[DFT-r2SCAN] Si(110), with one H on each top Si atom, then modified (added H: 9.6 per nm²), recoil ejection of SiH3 from the surface, kick along the outward normal to the group SiH3 as a whole, which has 1 Si-Si bond to the surface and whose Si lies 2.44 Å below the highest atom, 1.25 nm² cell at 0 K (remark: Bader's method divides the host's own bonds unreliably): Bader charge of the kicked Si (before the kick) = 1.88 e, mean Bader charge of the Si bonded to it (before the kick) = 1.24 e